{"formula": "B3N2P", "sg": "No. 119", "xc": "PBEsol+D3(BJ)", "remark": "doubtful: it includes the strain energy of another functional's geometry", "formation energy [eV per atom]": -0.7}
{"formula": "Cu2AuSiS4", "sg": "No. 121", "xc": "r2SCAN+SOC", "remark": "doubtful: it includes the strain energy of another functional's geometry", "formation energy [eV per atom]": -0.4}
{"formula": "HfBi2SrS4O2", "sg": "No. 1", "xc": "MACE-MPA-0 (machine-learned potential)", "formation energy [eV per atom]": -1.5}
{"formula": "Hf3TiS8", "sg": "R-3m", "case": "sheet, 1 layer", "xc": "r2SCAN+D3(BJ)", "formation energy [eV per atom]": -1.7}